{"formula": "Nb3Al5", "sg": "Pmmm", "xc": "DFT-PBEsol", "formation energy [eV per atom]": -0.31}
{"formula": "AlGaPAs", "sg": "Cm", "xc": "DFT-r2SCAN", "formation energy [eV per atom]": -0.58}
{"formula": "AgSnN", "sg": "P63mc", "xc": "DFT-PBE", "formation energy [eV per atom]": 0.44}
{"formula": "SrFe2F8", "sg": "I422", "xc": "PBE+U", "formation energy [eV per atom]": -2.92}
{"formula": "Al6N5As", "sg": "Cm", "xc": "revTPSS", "remark": "doubtful: it includes the strain energy of another functional's geometry", "formation energy [eV per atom]": -1.07}
{"formula": "Na2TaNbO6", "sg": "R3", "xc": "DFT-r2SCAN", "formation energy [eV per atom]": -2.80}
{"formula": "Ti2ZrVSi4", "sg": "Pmmm", "xc": "PET-OMAD-S (machine-learned potential)", "formation energy [eV per atom]": -0.52}
{"formula": "Sc2BiAlO6", "sg": "R3", "xc": "DFT-PBEsol", "remark": "doubtful: it includes the strain energy of another functional's geometry", "formation energy [eV per atom]": -2.86}